DFT results

When MgCu5 [P-62m] is calculated with MACE-MPA-0 (machine-learned potential), the elastic stiffness c44 is 35.44 GPa, the ν (Hill average) is 0.336, the v_L (polycrystal) is 4.466 km/s, the polycrystalline transverse sound velocity is 2.219 km/s and the Debye temperature derived from elastic moduli is 315.3 K.